Simulation summary

## H_i in the interfacial region of HfSiO$_{4}$ on Si(001), d = 7.9 Å into Si, interface 2, lower Si (001)/HfSiO$_{4}$, q = +1: bonded to 2 Si, q = -1: bonded to 1 Si
hybrid DFT (HSE06) results
remark: one site in one model
net spin magnetic moment in charge state -1: 0.00 μ_B
shortest interatomic distance from the H atom to a bonded neighbour, Si, charge state -1: 1.701 Å
IAO-based partial atomic charge on H at total charge -1: -0.24 e

## pristine tungsten (110) substrate, surface W atom (bonded to 10 W, and to Al of the adsorbate; level with the adsorbate-free surface's top heavy atom; W-W 2.69 to 3.17 Å, W-adsorbate Al 3.14 Å) beside the adsorbed product of the step AlCl3 → AlCl2* + Cl*, adsorbate coverage of 0.88 per nm²
r2SCAN ΔSCF on r2SCAN+rVV10 geometries results
remark: its lab check passed, but had no case like this; the product may have lower forms
W 4f7/2 BE (vs. E$_{F}$, one-point calibration to experiment): 31.22 eV
W 4f7/2 binding energy shift relative to the substrate peak: -0.17 eV
initial-state contribution to the W 4f7/2 core-level shift relative to the substrate peak: -0.02 eV
relaxation contribution to the W 4f7/2 chemical shift with respect to the substrate peak: -0.15 eV

## bixbyite In$_{2}$O$_{3}$ (#206), N–Ti complex (N$_{O}$–Ti$_{In}$), charge +1, spin 1/2, on the In site with 6 O at a mean 2.19 Å, about C1 symmetry, nucleus: N with 1 Ti at 2.02 Å and 3 In at 2.21 to 2.50 Å, part of the defect and with the most spin
PBEsol on HSE06 geometries results
remark: this charge is never the stable one
isotropic hyperfine parameter A$_{iso}$ of ¹⁴N: 18.1 MHz
nitrogen-14 anisotropic hyperfine parameter (A∥ − a)/2: 30.7 MHz
e²Qq/h (¹⁴N): 4.23 MHz
net spin within the atom's Voronoi cell: 0.705 electrons

## Ge dangling bond backed by two O and one Ge near the GeO$_{2}$/Ge(001) interface (model 2), 1.1 Å into the amorphous GeO2 from interface 1, total charge 0, reaction: Ge-H + HF → Ge-F + H2
RPBE + transition-state theory with a kT/h prefactor results
remark: one path at one site in one model; not checked against measurements
log10 of the ZPE-corrected forward rate constant in s⁻¹ at 125 °C: -5.9
log10 of the ZPE-corrected forward rate constant in s⁻¹ at 400 °C: 2.0
zero-point-corrected log10 of the reverse reaction rate in s⁻¹ at 125 °C: -1.6
zero-point-corrected log10 of the reverse reaction rate in s⁻¹ at 400 °C: 4.6